Crystal & Space group & Case & Functional & Remark & Work function φ [eV] \\
\hline
La$_3$AuZn$_2$ (110) surface & P4/mmm & film 10.5 angstroms in thickness & rMS-RPBEl & - & 2.65 \\
CrCoB (110) surface & Fmmm & film 7.1 angstroms in thickness & DFT-PBEsol & doubtful & 4.44 \\
Sr$_2$Cu (100) surface & I4/mmm & film 9.5 angstroms in thickness & DFT (LDA) & - & 3.12 \\
LuPb$_2$ (100) surface & I4/mmm & film 11.5 angstroms in thickness & DFT (r2SCAN) & - & 3.53 \\
CaZn$_3$Ga (100) surface & I4mm & film 4.2 angstroms in thickness & DFT-PBEsol & - & 3.70 \\
MgZr$_3$N$_4$ (100) surface & I4/mmm & film 6.8 angstroms in thickness & hybrid DFT (HSE06) & doubtful & 2.02 \\
LaRuNiAs$_2$ (100) surface & P4/nmm & film 6.4 angstroms in thickness & DFT-PBEsol & - & 3.98 \\
IrIn5 & I4/mcm & (100) surface, 7.1 Å film & BEEF-vdW & - & 4.17 \\
NbMo$_2$ (110) surface & I4/mmm & film 13.4 angstroms in thickness & hybrid DFT (HSE06) & - & 4.48 \\
NbRhCuIn (110) surface & F$\bar{4}$3m & film 11.1 angstroms in thickness & vdW-DF-cx & - & 4.53 \\
PtAgBi2 & P-3m1 & (10-10) surface, 11.5 Å film & DFT (LDA) & - & 4.34 \\
Fe$_2$CoPt (100) surface & I$\bar{4}$m2 & film 3.6 angstroms in thickness & hybrid DFT (HSE06) & - & 4.20 \\
InGaAsSb (110) surface & P4mm & film 8.1 angstroms in thickness & DFT (LDA) & - & 4.28 \\
PdZrWSe$_6$ & - & 2D sheet & HSE03+SOC & doubtful & 5.70 \\
Mg$_3$Ru (100) surface & I4/mmm & film 10.2 angstroms in thickness & hybrid DFT (HSE06) & doubtful: the cell's symmetry or starting geometry may have kept it from a lower structure & 3.76 \\
Ag$_2$CuAl$_2$ (11$\bar{2}$0) surface & R3m & film 7.1 angstroms in thickness & HISS & - & 4.23 \\
NbCo$_5$ (100) surface & Cmmm & film 7.1 angstroms in thickness & DFT (r2SCAN) & - & 4.38 \\
HfFeGe (100) surface & P4/nmm & film 9.6 angstroms in thickness & vdW-DF-cx & - & 4.38 \\
Au$_2$Ag$_8$In (001) surface & C2/m & film 12.5 angstroms in thickness & DFT-PBEsol & - & 4.37 \\
Rh$_3$Co$_4$ (11$\bar{2}$0) surface & R$\bar{3}$m & film 5.2 angstroms in thickness & DFT (LDA) & - & 4.55 \\
Ni$_3$Ge & - & slab model of the (100) surface, thickness ≈ 9 Å, Pd substituted for the outermost Ni & hybrid DFT (HSE06) & - & 4.83 \\
Ir$_2$PdSi$_2$ (100) surface & P4/mbm & film 14.0 angstroms in thickness & DFT-PBEsol & - & 5.10 \\
ScZrN$_2$ (11$\bar{2}$0) surface & R$\bar{3}$m & film 6.4 angstroms in thickness & DFT (r2SCAN) & - & 2.63 \\
ScHfZr$_2$ (001) surface & Pnma & film 19.2 angstroms in thickness & r2SCAN+SOC & - & 3.18 \\